Calculated properties

- Zn2SrO3 [Immm]: DD-r2SCANH with spin-orbit coupling DD-r2SCANH minimum direct gap minus fundamental gap 0.67 eV
- copper(I) tetracyanoborate [P-43m]: DD-r2SCANH with spin-orbit coupling DD-r2SCANH minimum direct gap minus fundamental gap 0.14 eV